{"compound": "SnAg2Mg", "space_group": "P4/mmm, no. 123", "method": "DFT (r2SCAN)", "unit-cell edge length a [Å]": 4.287, "lattice constant c [Å]": 4.217}
{"compound": "ZnPdYGe2", "space_group": "I-4m2, no. 119", "method": "BEEF-vdW", "density of electronic states g(E) within roughly 0.4 eV on either side of the Fermi level [states/eV per atom]": 0.230}
{"compound": "tausonite (TiSrO3)", "system": "Pt-for-Ti substitution (Pt_Ti), on 1 of 8 sublattice sites", "method": "DFT (r2SCAN)", "unit-cell edge length a [Å]": 3.918, "average bond length at the dopant site (6 nearest neighbors) [Å]": 1.989, "volume change per atom [%]": 0.389}
{"compound": "Pt2Ta (0 0 1)", "space_group": "Pnma, no. 62", "system": "12.8 Å thick film", "method": "SevenNet-0 (machine-learned potential)", "γ_surf [J m-2]": 1.51}
{"compound": "Al3CuRu2", "space_group": "P4/mmm, no. 123", "method": "DFT (PBEsol)", "enthalpy of formation [eV per atom]": -0.57}
{"compound": "Zr4TiSn3O16", "space_group": "Pmm2", "method": "DFT (PBEsol)", "volume [A^3/atom]": 12.2}
{"compound": "Y2ScAg", "space_group": "P4/mmm", "system": "(110) surface, 9.9 Å film", "method": "DFT (PBEsol)", "γ_surf [J m-2]": 1.03}
{"compound": "CuAgCs2Br6 (1 0 0)", "space_group": "I4/mmm, no. 139", "system": "3.7 Å thick film", "method": "DFT (PBEsol)", "E_vac − E_VBM [eV]": 5.96}
{"compound": "ZrS2Br2", "space_group": "P-1", "method": "PET-OMAD-S+D3(BJ) (machine-learned potential)", "lowest zone-centre optic mode frequency (negative when imaginary) [cm^-1]": 71.22}
{"compound": "InVTiC", "space_group": "P63mc, no. 186", "method": "DFT (PBEsol)", "calculated electronic band gap [eV]": 0.00}
{"compound": "CdCs3Br5", "space_group": "I4/mcm, no. 140", "system": "Ga-for-Cd substitution (Ga_Cd), on 1 of 4 sublattice sites", "method": "TM", "remark": "doubtful: it includes the strain energy of another functional's geometry", "substitution energy E_sub [eV]": 1.18}
{"compound": "PuNi5", "space_group": "P6/mmm", "system": "Co substituting for Ni (6-fold site), 1 in 30", "method": "DFT (PBEsol)", "remark": "doubtful", "density of electronic states g(E) within roughly 0.4 eV on either side of the Fermi level [states/eV per atom]": 1.885, "spin polarization near EF [%]": 71.06, "total spin magnetic moment of the cell [μ_B]": 17.2, "maximum local spin moment [μ_B]": 4.454}
{"compound": "AlGaAsSb (1 0 0)", "space_group": "Pmm2, no. 25", "system": "10.5 Å thick film", "method": "DFT-LDA", "EA [eV]": 4.49}
{"compound": "Mo3Ta2C2N3", "space_group": "P3m1, no. 156", "system": "Cr-for-Mo substitution (Cr_Mo) (site 1 of 3), on 1 of 12 sublattice sites", "method": "hybrid DFT (HSE06)", "density of electronic states g(E) within roughly 0.4 eV on either side of the Fermi level [states/eV per atom]": 0.168}
{"compound": "Zr4N3", "space_group": "P-1", "system": "Mo substituting for Zr (5-fold site), 1 in 16", "method": "r²SCAN+SOC", "density of electronic states g(E) within roughly 0.4 eV on either side of the Fermi level [states/eV per atom]": 0.408}
{"compound": "Hf2ZrS6", "space_group": "P-31m, no. 162", "method": "DFT (r2SCAN)", "average electron effective mass [m_e]": 0.64}
{"compound": "Ca3PBr2Cl", "space_group": "P4/mmm, no. 123", "method": "DFT (PBEsol)", "enthalpy of formation [eV per atom]": -1.94}
{"compound": "SnHfS4", "space_group": "Pmc21, no. 26", "system": "two-dimensional crystal, 1 monolayer", "method": "rVV10", "E_vac − E_VBM [eV]": 6.73}
{"compound": "Y8C3NS4", "space_group": "R-3m, no. 166", "system": "Cl-for-S substitution (Cl_S) (site 2 of 2), on 1 of 8 sublattice sites", "method": "DFT (r2SCAN)", "density of electronic states g(E) within roughly 0.4 eV on either side of the Fermi level [states/eV per atom]": 0.184}
{"compound": "ZrHfSc6O2", "space_group": "Cm, no. 8", "method": "DFT (PBEsol)", "B0 [GPa]": 93}
{"compound": "MoNb4HfN6", "space_group": "R3, no. 146", "system": "C-for-N substitution (C_N) (site 1 of 2), 8.33% C doping", "method": "vdW-DF2", "density of electronic states g(E) within roughly 0.4 eV on either side of the Fermi level [states/eV per atom]": 0.256}
{"compound": "V2Sr3O8", "space_group": "R-3m, no. 166", "system": "In-for-Sr substitution (In_Sr) (10-fold site), 16.7% In doping", "method": "DFT (PBEsol)", "remark": "doubtful", "total spin magnetic moment of the cell [μ_B]": 0.124, "maximum local spin moment [μ_B]": 0.030}
{"compound": "SnAuMg4", "space_group": "R-3m, no. 166", "method": "LAK", "density of electronic states g(E) within roughly 0.4 eV on either side of the Fermi level [states/eV per atom]": 0.356}
{"compound": "Cu2Ag3 (11-20)", "space_group": "R-3m, no. 166", "system": "11.1 Å thick film", "method": "hybrid DFT (HSE06)", "work function [eV]": 4.09}